Simulation summary

crystal & symmetry & case & functional & remark & result & measured \\
\hline
Mg3O6Te & R3, No. 146 & - & DFT (r2SCAN) & - & density 4.68 g/cm³; energy above competing phases 11 meV/atom; cohesive energy 4.78 eV/atom & Mg3O6Te (R-3): density 4.45 g/cm³ (single crystal, X-ray density, X-ray diffraction) \\
(10-13) Ga4LaSr surface & P6/mmm, No. 191 & - & DFT (r2SCAN) & - & surface energy 1.01 J/m² & - \\
NiV & I41/amd, No. 141 & - & DFT (r2SCAN) & - & volume 12.0 Å³ per atom & - \\
AlIn2Sb3 & I-4m2, No. 119 & - & DFT (r2SCAN) & - & density 5.19 g/cm³; energy above competing phases 10 meV/atom; cohesive energy 2.92 eV/atom & - \\
O16Sn7Ti & Immm, No. 71 & point defect Mo_Sn & the study of a defect (r2SCAN, against HSE06's band edges) & - & defect's formation energy in mid-gap, under the growth that favours it -0.78 eV & - \\
La11Rh4In9 & Cmmm & - & DFT (PBEsol) & - & energy of formation -0.64 eV per atom & - \\
Cu2Sb-type AlGeMn & - & - & DFT (r2SCAN) & - & energy of formation -0.20 eV per atom & - \\
OZr3 & P6322, No. 182 & spin-unpolarized & DFT (r2SCAN) & - & energy of formation -1.51 eV per atom & - \\
S3Tl3Y & P21/m, No. 11 & - & hybrid DFT (HSE06) & - & net moment 0.00 μB per atom & - \\
(20-23) Co3GeNb2 surface & P63/mmc, No. 194 & - & DFT (r2SCAN) & - & surface energy 2.54 J/m² & - \\
Ge3O9TiTl2 & P63/m, No. 176 & - & hybrid DFT (HSE06) & - & theoretical least direct gap 4.13 eV; theoretical band gap with spin-orbit coupling 4.02 eV; density 6.11 g/cm³; energy above competing phases -2 meV/atom & - \\
(110) L21 AlNi2Ta surface & - & - & DFT (r2SCAN) & on (110), with the saddle 0.62 eV below the gas & barrier to splitting gaseous NH3 in r2SCAN 0.00 eV & - \\
Co5Ga & C2/m, No. 12 & point defect Si_i & DFT (r2SCAN) & - & volume that one added Si atom takes up 16.4 Å³; change of the cell's net moment with one Si atom added -1.46 μB & - \\
rock-salt LaSe & Fm-3m & - & DFT (PBEsol) & - & density 6.64 g/cm³; energy above competing phases -135 meV/atom; states at Fermi level 0.64 per eV per atom & - \\
(013) Dy2Se3 surface & Pnma, No. 62 & - & r2SCAN+rVV10 & - & surface energy 0.77 J/m² & - \\
CrPSe4 & C2/m, No. 12 & scheme: MBD-FI, parts: layers & HSE06+TS (on r2SCAN+rVV10's structures) & - & exfoliation energy in HSE06+TS 17.42 meV/Å² & - \\